First-principles data

Q: What does r2SCAN+U give for TiCoPr2O6 [P21/c]?
A: The shear modulus μ is 75 GPa and the Young's modulus of elasticity is 196 GPa.

Q: What does r2SCAN+D4 give for ordered Ge0.5Si0.5As [P3m1]?
A: The shear modulus μ is 24 GPa and the Young's modulus of elasticity is 58 GPa.

Task: estimate the r²SCAN result for Sc2ZrTiN4 [R-3m].
Answer: shear modulus μ 179 GPa and Young's modulus of elasticity 430 GPa

Q: What does r²SCAN give for V2Bi24O41 [P222]?
A: The shear modulus μ is 28 GPa and the Young's modulus of elasticity is 73 GPa.

Task: estimate the r²SCAN result for Be3Mn [P63/mmc].
Answer: shear modulus μ 63 GPa and Young's modulus of elasticity 161 GPa

Q: What does r²SCAN give for ordered PaSn2.5Ge0.5 [P4/mmm]?
A: The shear modulus μ is 39 GPa and the Young's modulus of elasticity is 101 GPa.

Q: What does r²SCAN give for CuTh2CaAs3Te [C2]?
A: The shear modulus μ is 33 GPa and the Young's modulus of elasticity is 85 GPa.

Task: estimate the GGA-PBEsol result for Sr2C3 [I-43d].
Answer: shear modulus μ 34 GPa and Young's modulus of elasticity 86 GPa

Task: estimate the r²SCAN result for TaOBr3 [P21/m].
Answer: shear modulus μ 12 GPa and Young's modulus of elasticity 29 GPa

Q: What does r2SCAN+rVV10 give for ordered GeSe0.75S0.25 [R3m]?
A: The shear modulus μ is 22 GPa and the Young's modulus of elasticity is 54 GPa.

Task: estimate the r2SCAN+rVV10 result for Sr2K7Te3 [P-3m1].
Answer: shear modulus μ 3 GPa and Young's modulus of elasticity 7 GPa

Task: estimate the GGA-PBEsol result for Sn4WO11 [P-1].
Answer: shear modulus μ 79 GPa and Young's modulus of elasticity 202 GPa

Task: estimate the r2SCAN+U result for ilmenite-type VCuO3 [R-3].
Answer: shear modulus μ 37 GPa and Young's modulus of elasticity 104 GPa

Task: estimate the r2SCAN+U result for AlBe3CuO5 [R3m].
Answer: shear modulus μ 120 GPa and Young's modulus of elasticity 303 GPa

Task: estimate the r²SCAN result for Sc7Ni2Ga [P42/nmc].
Answer: shear modulus μ 36 GPa and Young's modulus of elasticity 94 GPa

Q: What does r²SCAN give for Hf4TiSn3O16 [P2]?
A: The shear modulus μ is 86 GPa and the Young's modulus of elasticity is 224 GPa.

Q: What does r2SCAN+rVV10 give for KAcTe2 [Fd-3m]?
A: The shear modulus μ is 17 GPa and the Young's modulus of elasticity is 42 GPa.

Q: What does r²SCAN give for AlRh4Mg3 [R-3m]?
A: The shear modulus μ is 78 GPa and the Young's modulus of elasticity is 199 GPa.

Q: What does r²SCAN give for Ir3CsTe8 [C2/m]?
A: The shear modulus μ is 13 GPa and the Young's modulus of elasticity is 32 GPa.

Task: estimate the r²SCAN result for Ga9Cu37Si6 [R3m].
Answer: shear modulus μ 66 GPa and Young's modulus of elasticity 172 GPa

Task: estimate the r²SCAN result for VF2 [Pbca].
Answer: shear modulus μ 36 GPa and Young's modulus of elasticity 97 GPa

Task: estimate the r2SCAN+U result for Ni7VO8 [Fm-3m].
Answer: shear modulus μ 105 GPa and Young's modulus of elasticity 269 GPa

Q: What does r2SCAN+rVV10 give for PN2H [P212121]?
A: The shear modulus μ is 63 GPa and the Young's modulus of elasticity is 145 GPa.

Task: estimate the r2SCAN+rVV10 result for BaBi [P-62m].
Answer: shear modulus μ 15 GPa and Young's modulus of elasticity 38 GPa